Computed values

Compound; Space group; Functional; Result; lab value
KGdI4; #10; HSE06; calculated band gap 3.56 eV; -
chalcopyrite zinc silicon arsenide; -; HSE06; "calculated least direct gap 1.79 eV; calculated band gap with spin-orbit coupling 1.72 eV; density 4.66 g/cm³; energy above competing phases -92 meV/atom"; smallest direct gap 2.12 eV (300 K, reflectance spectra), band gap 1.74 eV (chalcopyrite, 298 K, pseudodirect), density 4.7 g/cm³ (chalcopyrite)